Compound	Space group	Theory	Remark	ΔE_f [eV per atom]
TaTiNbAu	P4mm	PET-OMat-S (machine-learned potential)	-	-0.17
Na₂SrSnS₄	I4̄2m	SevenNet-0+D3(BJ) (machine-learned potential)	-	-1.29
RbCdPO₄	I4̄	r2SCAN meta-GGA	-	-2.15
Pd₂NiSn	Fm3̄m	DFT (PBEsol)	-	-0.35
ZnIn₂GeO₆	R3	rMS-RPBEl	-	-1.37
CsRbLi₂Hg₂S₄	Cmm2	PBEsol+SOC	doubtful: it includes the strain energy of another functional's geometry	-0.91
Mg₂HfTaN₄	P2/m	SCAN	doubtful: it includes the strain energy of another functional's geometry	-1.50
vacancy-ordered double perovskite Cs₂TeCl₆	-	DFT (PBEsol)	-	-1.39
ordered Mg₀.₇₅Hg₀.₂₅Se	R3̄m	MACE-MPA-0 (machine-learned potential)	-	-0.91
HfPt2Ni	I4/mmm	SevenNet-l3i5 (machine-learned potential)	-	-0.88
YPd₂P₂	P4/mmm	HSE06 hybrid DFT	-	-1.06
NaInS2	C2	PET-MAD-S 1.6 (machine-learned potential)	-	-1.07
NaGaSTe	Cc	r2SCAN meta-GGA	-	-0.93
YAgZn	P6̄m2	r2SCAN meta-GGA	-	-0.36
Hf₂OSe	R3m	HSE06 hybrid DFT	-	-1.55
ordered PbSe₀.₇₅Te₀.₂₅	Pmmm	DFT-LDA	doubtful: it includes the strain energy of another functional's geometry	-0.44
ordered Ti₃In₀.₅Ga₀.₅	P6̄m2	DFT (PBEsol)	-	-0.25
Hg2Zn3S3Se2	R3m	vdW-DF3-opt2	doubtful: it includes the strain energy of another functional's geometry	-0.51
Ga₃AlP₂N₂	Pm	HSE06 hybrid DFT	-	-0.49
K₂AuBr₃Cl	Amm2	optB88-vdW	doubtful: it includes the strain energy of another functional's geometry	-1.38
HgPbSe₂	Pmc2₁	DFT-LDA	doubtful: it includes the strain energy of another functional's geometry	-0.19
BaS2O6	R3	SCAN+rVV10	-	-1.99
WPtRu	P4/nmm	PET-OMat-S (machine-learned potential)	-	-0.07
In6Bi3Te2Se	C2/m	DFT (PBEsol)	-	-0.15
Pd5Sn	C2	AM05	-	-0.36
NiPdGaAl	F4̄3m	DFT (PBEsol)	-	-0.61
Li₄NBr	R3̄m	r2SCAN meta-GGA	-	-0.96
beta-CdP2	P43212	r²SCAN+D3(BJ)	-	-0.18
BaLi₃	Pmmm	HSE06 hybrid DFT	doubtful: it includes the strain energy of another functional's geometry	0.06
TiRh₅	Cmmm	r²SCAN+SOC	-	-0.44
ZrSnTe₄	P3m1	r²SCAN+D3(BJ)	-	-0.59
Ba₂SnS₄	P2₁/m	PET-OMat-S (machine-learned potential)	-	-1.43